crystal  space group  functional  result
Br6 Ca2 Ce1  C2/m  r²SCAN+rVV10  site-resolved magnetic moment (Ce) 1.56 μ_B
Co1 Cu2 F9 K3  P4/mmm  r²SCAN+U  site-resolved magnetic moment (Cu) -0.76 μ_B; site-resolved magnetic moment (Co) 2.62 μ_B
Ba2 O6 Rb3 Rh1  C2/m  DFT (r2SCAN)  site-resolved magnetic moment (Rh) 0.94 μ_B
Fe1 Ga1 Ir2  I4/mmm  DFT (r2SCAN)  site-resolved magnetic moment (Ir) 0.60 μ_B; site-resolved magnetic moment (Fe) 3.41 μ_B
Ac3 Ga2 Mn1 O9  C2/m  r²SCAN+U  site-resolved magnetic moment (Mn) 3.32 μ_B
Cu3 O12 Pd4 Y1  Im3̄  r²SCAN+U  site-resolved magnetic moment (Cu) 0.64 μ_B; site-resolved magnetic moment (Pd) 0.08 μ_B; site-resolved magnetic moment (O) 0.08 μ_B
Co3 Se2 Sn2  R3̄m  DFT (r2SCAN)  site-resolved magnetic moment (Co) 0.46 μ_B
Gd1 Ir2 La2 Mg3 Pd1  Amm2  DFT (r2SCAN)  site-resolved magnetic moment (Gd) 7.10 μ_B; site-resolved magnetic moment (Ir) -0.04 μ_B
Co5 Mn6 Ni1  Immm  DFT (r2SCAN)  site-resolved magnetic moment (Ni) 0.90 μ_B
Ca1 O6 Pa1 W1  P3̄1c  DFT (r2SCAN)  site-resolved magnetic moment (Pa) 0.17 μ_B; site-resolved magnetic moment (W) 0.36 μ_B
Mn1 Sb3 Y1  Pbcm  DFT (r2SCAN)  site-resolved magnetic moment (Mn) 3.60 μ_B
CePaV2O8  C2  r²SCAN+U  site-resolved magnetic moment (Ce) 0.20 μ_B; site-resolved magnetic moment (Pa) 0.06 μ_B